Calculated properties

Task: estimate the r²SCAN result for Ti2NbN3 in Immm (under -2% of biaxial strain in the (010) plane).
Answer: density of states N(E) averaged over approximately EF ± 0.4 eV 0.394 states/eV per atom

Task: estimate the PBEsol+SOC result for Co4Pt in I4/m.
Answer: total magnetic moment per atom 1.38 μB/atom

Task: estimate the r2SCAN+SOC result for a neutral Ga-site vacancy (V_Ga) in SrPt3Ga2 in P6/mmm (periodic cell with 36 atoms).
Answer: density of states N(E) averaged over approximately EF ± 0.4 eV 0.325 states/eV per atom

Task: estimate the r²SCAN result for NbCoP in Pnma.
Answer: cell volume per atom 12.6 Å³/atom

Q: What does r²SCAN give for a (001) slab of Ta5Nb6Pd in Immm (20.6 Å slab)?
A: The density of states N(E) averaged over approximately EF ± 0.2 eV is 1.007 states/eV per atom.

Task: estimate the r²SCAN result for Ag incorporated on the Mg sublattice (Ag_Mg) in MgScPt in P31m (on 1 of 9 sublattice sites).
Answer: lattice constant a 7.107 angstrom, length of lattice vector c 3.874 angstrom, mean distance between the dopant and its 4 nearest neighbours 2.777 angstrom and change in cell volume per atom -0.361 %

Q: What does PBEsol give for RhNi5Cu6 in P2/m?
A: The total magnetic moment per atom is 0.09 μB/atom.

Q: What does HSE06 give for a (100) slab of ordered Sc0.75In0.25N in I4/mmm (4.5 Å slab)?
A: The calculated lowest direct bandgap is 2.274 eV.

Q: What does r²SCAN give for a (100) slab of CaIrSn in P4/nmm (6.6 Å slab)?
A: The nearest-neighbor distance averaged over all atoms is 2.734 angstrom, the geometric slab thickness excluding atomic radii is 4.932 angstrom and the shortest interatomic distance is 2.612 angstrom.

Q: What does PET-OMat-S (machine-learned potential) give for a neutral Br vacancy (site 1 of 4) in TcBr3 in Pmmn (32-atom cell, Br-rich) (remark: doubtful: it includes the strain energy of another functional's geometry)?
A: The E_form is 2.19 eV.

Task: estimate the r²SCAN result for MgAlGaO4 in Imma.
Answer: E_form -2.86 eV per atom

Q: What does LDA give for Sn incorporated on the As sublattice (Sn_As) in Zr6FeAs2 in P-62m (on 1 of 6 sublattice sites)?
A: The density of states N(E) averaged over approximately EF ± 0.4 eV is 0.956 states/eV per atom.

Q: What does LDA give for the (110) surface of YSc2Ir3 in P4/mmm (4.6 Å film) (remark: doubtful: it includes the strain energy of another functional's geometry)?
A: The E_surf is 1.84 J/m^2.

Task: estimate the r²SCAN result for the (001) surface of Rh2Ga5 in C2/c (3.6 Å film).
Answer: density of states N(E) averaged over approximately EF ± 0.2 eV 0.705 states/eV per atom

Q: What does HSE06 give for Ni2Br3Cl in P1 (remark: doubtful: it includes the strain energy of another functional's geometry)?
A: The mixing energy relative to NiCl2 and NiBr2 in the P21/c structure is 2.282 meV/atom.

Experiment gives NbS2 (2H, P63/mmc) a band gap of 0 eV (a metal, no gap).
Q: What does HISS give for NbS2 in P4_2/mnm?
A: The calculated band-gap energy is 0.00 eV.